{"compound": "Ba6Tc5O18", "space_group": "#166", "method": "PBEsol", "net magnetic moment μ [μ_B/atom]": 0.00}
{"compound": "Mn2RuAl2Ge", "space_group": "#123", "method": "r2SCAN", "computed band gap Eg [eV]": 0.00}
{"compound": "BiCoMn2O6", "space_group": "#7", "method": "r2SCAN+U+rVV10", "net magnetic moment μ [μ_B/atom]": 0.00}
{"compound": "Sr2CdPb", "space_group": "#225", "method": "r2SCAN", "net magnetic moment μ [μ_B/atom]": 0.00}